## step in which adsorbed AlH(CH3)2Cl and adsorbed Ir(CO)3 react to give adsorbed Al(CH3)2Cl and adsorbed IrH(CO)3 on Al/Ir-terminated IrAl(110)
rev-vdW-DF2 results
Al-H distance in the transition state (breaking bond): 2.76 Å
H-Ir distance in the transition state (forming bond): 1.77 Å
magnitude of the transition state's imaginary frequency (rigid slab): 232 cm-1
net Bader charge on the adsorbate in the transition state: -0.59 e
zero-point correction to the forward barrier: -0.07 eV

## reaction AlH(acac)* → Al(acac)* + H* on Cu(111), acac: acetylacetonate
rev-vdW-DF2 results
Al-H distance in the transition state (breaking bond): 2.02 Å
magnitude of the transition state's imaginary frequency (rigid slab): 46 cm-1
net Bader charge on the adsorbate in the transition state: 0.66 e
zero-point correction to the forward barrier: -0.04 eV

## the reaction Ti(N(CH3)2)2Cl* + AlH(CH3)2Cl* → TiH(N(CH3)2)2Cl* + Al(CH3)2Cl* on Al-terminated γ-TiAl(110)
rev-vdW-DF2 results
remark: the barrier may be far too high, as the path may not begin at the reactant's lowest pose
Al-H distance in the transition state (breaking bond): 2.19 Å
Ti-H distance in the transition state (forming bond): 2.11 Å
magnitude of the transition state's imaginary frequency (rigid slab): 92 cm-1
net Bader charge on the adsorbate in the transition state: -2.12 e
zero-point correction to the forward barrier: 0.01 eV

## AlH2Br* → AlHBr* + H* on Al/Sc-terminated Al3Sc(111)
rev-vdW-DF2 results
Al-H distance in the transition state (breaking bond): 1.89 Å
magnitude of the transition state's imaginary frequency (rigid slab): 55 cm-1
net Bader charge on the adsorbate in the transition state: -0.99 e
zero-point correction to the forward barrier: -0.05 eV

## surface decomposition of AlHCl2* to AlCl2* + H* on the Al termination of θ-CuAl2(001)
rev-vdW-DF2 results
Al-H distance in the transition state (breaking bond): 3.64 Å
magnitude of the transition state's imaginary frequency (rigid slab): 365 cm-1
net Bader charge on the adsorbate in the transition state: -0.87 e
zero-point correction to the forward barrier: -0.06 eV

## the reaction AlH2(Me-amd)* → AlH(Me-amd)* + H* on Al/Rh-terminated RhAl(110), Me-amd: N,N'-dimethylacetamidinate
rev-vdW-DF2 results
Al-H distance in the transition state (breaking bond): 2.52 Å
magnitude of the transition state's imaginary frequency (rigid slab): 360 cm-1
net Bader charge on the adsorbate in the transition state: 0.75 e

## surface reaction AlH(N(CH3)2)(ads) → Al(N(CH3)2)(ads) + H(ads) on NiAl(110) with Al/Ni termination
rev-vdW-DF2 results
Al-H distance in the transition state (breaking bond): 2.53 Å
magnitude of the transition state's imaginary frequency (rigid slab): 338 cm-1
net Bader charge on the adsorbate in the transition state: 0.50 e
zero-point correction to the forward barrier: -0.06 eV

## AlH(CH3)2Br* → Al(CH3)2Br* + H* on the Al-terminated Al3Ti(110) surface
rev-vdW-DF2 results
Al-H distance in the transition state (breaking bond): 2.04 Å
magnitude of the transition state's imaginary frequency (rigid slab): 151 cm-1
net Bader charge on the adsorbate in the transition state: -1.62 e
zero-point correction to the forward barrier: -0.03 eV

## dissociation of H from adsorbed AlH2(N(CH3)3), leaving AlH(N(CH3)3)* with H* also adsorbed, at Rh(111)
rev-vdW-DF2 results
Al-H distance in the transition state (breaking bond): 2.45 Å
magnitude of the transition state's imaginary frequency (rigid slab): 395 cm-1
net Bader charge on the adsorbate in the transition state: 1.51 e

## AlH3I* → AlH2I* + H* on the Al-terminated Al3Ta(110) surface
rev-vdW-DF2 results
Al-H distance in the transition state (breaking bond): 3.12 Å
magnitude of the transition state's imaginary frequency (rigid slab): 322 cm-1
net Bader charge on the adsorbate in the transition state: -1.64 e
zero-point correction to the forward barrier: -0.04 eV

## loss of one H atom from adsorbed AlH2 to the W(110) surface, leaving AlH* and H*
rev-vdW-DF2 results
Al-H distance in the transition state (breaking bond): 2.13 Å
magnitude of the transition state's imaginary frequency (rigid slab): 497 cm-1
net Bader charge on the adsorbate in the transition state: 0.29 e
zero-point correction to the forward barrier: -0.06 eV

## reaction AlH2(Cp)* → AlH(Cp)* + H* on Al-terminated RuAl(100)
rev-vdW-DF2 results
remark: the saddle has no imaginary mode on a rigid slab
Al-H distance in the transition state (breaking bond): 3.39 Å
net Bader charge on the adsorbate in the transition state: -0.60 e
zero-point correction to the forward barrier: -0.08 eV

## the reaction AlH2(N(CH3)2)* → AlH(N(CH3)2)* + H* on Al/Co-terminated CoAl(110)
rev-vdW-DF2 results
Al-H distance in the transition state (breaking bond): 2.24 Å
magnitude of the transition state's imaginary frequency (rigid slab): 364 cm-1
net Bader charge on the adsorbate in the transition state: 0.44 e
zero-point correction to the forward barrier: -0.04 eV